tetragonal GaMoO₄ (I4₁md, #109), neutral Mo(Ga), 36-atom supercell, referenced to the pure elements by r²SCAN+D3(BJ) (remark: doubtful: it includes the strain energy of another functional's geometry) -> formation energy E_f 0.25 eV